Simulation summary

## low-density a-SiO2, one Ne atom, at one cell's bottleneck, in a ring of 9 Si and 9 O atoms, centred 2.68 Å from the nearest atom of the undisturbed glass, closest contact Ne to O 2.74 Å
r²SCAN+rVV10 results
remark: not checked against measurements; the glass is a bond-switching model
Ea for permeation (highest transition state on the easiest route through the glass vs. the free gas): -0.06 eV
percolation barrier for diffusion through the glass, measured from the deepest site: 0.07 eV
ΔZPE (permeation barrier): 0.01 eV